Computed values

r2SCAN meta-GGA gives AlFe<sub>2</sub>Ni [Immm] a V<sub>zz</sub> at the Fe nucleus of 4.89 ×10²¹ V/m², an iron electric field gradient (EFG) asymmetry parameter of 0.13, a V<sub>zz</sub> at the Ni nucleus of -1.90 ×10²¹ V/m², a nickel electric field gradient (EFG) asymmetry parameter of 0.35, a Ni quadrupolar coupling magnitude of 7.43 MHz and a Ni NQR frequency ν<sub>NQR</sub> (highest line) of 3.79 MHz. r2SCAN meta-GGA gives AgPd<sub>4</sub>Sn<sub>3</sub>Sr<sub>2</sub> [P-4m2] a Bader volume averaged over Sr sites of 19.6 Å³, a Bader volume averaged over Pd sites of 23.9 Å³, a Bader volume averaged over Ag sites of 21.6 Å³ and a Bader volume averaged over Sn sites of 24.1 Å³. r2SCAN meta-GGA predicts that ZrMnRu2 [P4/mmm] has a Mn quadrupolar coupling magnitude of 0.768 MHz, a Mn NQR frequency ν<sub>NQR</sub> (highest line) of 0.230 MHz, a V<sub>zz</sub> at the Ru nucleus of -4.89 ×10²¹ V/m², a ruthenium electric field gradient (EFG) asymmetry parameter of 0.28, a Ru quadrupolar coupling magnitude of 54.4 MHz and a Ru NQR frequency ν<sub>NQR</sub> (highest line) of 16.1 MHz. r2SCAN meta-GGA predicts that MnPt5 [P-62m] has a Mn 3d PDOS at E<sub>F</sub> (states/eV/Mn atom) of 0.32 and a Pt 5d PDOS at E<sub>F</sub> (states/eV/Pt atom) of 1.47. r2SCAN meta-GGA predicts that NbFeSi [Cmcm] has a Bader volume averaged over Nb sites of 14.4 Å³, a Bader volume averaged over Fe sites of 12.2 Å³ and a Bader volume averaged over Si sites of 15.2 Å³. r2SCAN meta-GGA predicts that AlCo<sub>3</sub>Sc<sub>2</sub> [R-3m] has an average on-site plus induced spin moment μ<sub>s</sub> per Co of 1.21 Bohr magnetons. r2SCAN meta-GGA gives Ag<sub>3</sub>In<sub>3</sub>Sc<sub>2</sub> [Pmmm] a plasma frequency of 5.00 eV, a square root of the mean-square Fermi velocity of 5.32 ×10⁵ m/s, a ρλ of 11.5 ×10⁻¹⁶ Ω m², a min. plasma freq. of 4.43 eV, a ħω_p (max) of 5.71 eV and a ρ × λ (best axis) of 9.18 ×10⁻¹⁶ Ω m². r2SCAN+U+rVV10 gives AuCrI<sub>4</sub> [C2/c] an Au atomic magnetic moment μ(Au) of -0.04 Bohr magnetons and a Cr atomic magnetic moment μ(Cr) of 3.24 Bohr magnetons. r2SCAN meta-GGA gives AuHfNi<sub>4</sub> [F-43m] a stiffness coefficient c<sub>11</sub> of 326 GPa, a stiffness coefficient c<sub>12</sub> of 153 GPa and a stiffness coefficient c<sub>44</sub> of 107 GPa. r2SCAN meta-GGA predicts that Bi<sub>3</sub>La<sub>10</sub>Sn<sub>3</sub> [P-62m] (remark: metallic, and in good metals electrons carry most of the heat) has a ratio of bulk to shear moduli (K/G) of 1.76, a speed of sound (longitudinal) of 3.48 km s⁻¹, a transverse elastic wave velocity v<sub>t</sub> of 1.98 km s⁻¹, a mean acoustic wave velocity of 2.20 km s⁻¹, a θ<sub>Debye</sub> of 200 K and a theoretical minimum κ<sub>L</sub> of 0.39 W/mK. r2SCAN meta-GGA predicts that BFe<sub>2</sub>Si<sub>2</sub>Y [P4/mmm] has a cell volume per atom of 13.5 A^3/atom. r2SCAN shifted to the HSE06 gap predicts that AsBeNa [P6<sub>3</sub>/mmc] has a refractive index at 589 nm (E ⊥ c) of 3.23 and a refractive index along the c axis at 589 nm of 2.85.